Within GGA-PBE, a (010)-oriented surface of CaMgF₄ (Cmmm, orthorhombic) (7.1 Å film) is found to have an average nearest-neighbour interatomic distance of 2.063 angstrom, an extent of the slab's atomic coordinates along the surface normal of 6.372 angstrom and a minimum distance between any two atoms of 1.959 angstrom.

Within PBE+D3(BJ), SbNbS₄ (P2/m, monoclinic) is found to have an enthalpy of formation of -0.71 eV atom⁻¹.